clean Si(100)-p(2×2) with buckled dimers, surface Si atom (bonded to 3 Si, and to Sn of the adsorbate; 0.3 Å below the adsorbate-free surface's top heavy atom) beside reacted SnCl4 (split into Cl2Sn (on Si) and 2 × Cl (on Si)), adsorbed at a surface density of 0.85 × 10¹⁴ per cm²; r²SCAN on r²SCAN+rVV10 geometries (remark: other products may be lower); atoms-in-molecules (AIM) charge on Si in the ground state: -0.14 e; Bader charge on Si in the core-hole state, including the charge of the hole: -1.28 e
β-trisilicon tetranitride (P63/m), Si-site vacancy, q = -4; r²SCAN; average net Bader charge of 2 silicon atoms at a distance of 3.0 Å from the defect centre: 3.08 e; average net Bader charge of 2 silicon atoms at a distance of 3.1 Å from the defect centre: 3.08 e; average net Bader charge of 2 nitrogen atoms at a distance of 3.1 Å from the defect centre: -2.22 e; average net Bader charge of 2 silicon atoms at a distance of 3.3 Å from the defect centre: 3.08 e; Bader charge on a single Si atom at 3.4 Å from the defect centre: 3.08 e
α-cristobalite SiO2(101) surface with 4.9 single silanol groups per nm², surface Si atom (bonded to 4 O; 2.9 Å below the surface's top heavy atom; one of 4 alike); r²SCAN on r²SCAN+rVV10 geometries; atoms-in-molecules (AIM) charge on Si in the ground state: 3.23 e; Bader charge on Si in the core-hole state, including the charge of the hole: 3.51 e